Calculated properties

Q: What does vdW-DF-cx give for O [Cmcm]?
A: The atomic volume is 12 A^3/atom.

Task: estimate the B1WC result for F2 I1 Na3 [#164].
Answer: computed band gap 2.2 eV

Task: estimate the r²SCAN result for InSeS [P21/c].
Answer: E_f -0.5 eV/atom

Q: What does PET-OMat-S+D3(BJ) (machine-learned potential) give for Bi1 P1 Se3 [#160] (pressurized to 3 GPa) (remark: without LO-TO splitting)?
A: The highest Γ-point phonon frequency is 317 cm-1.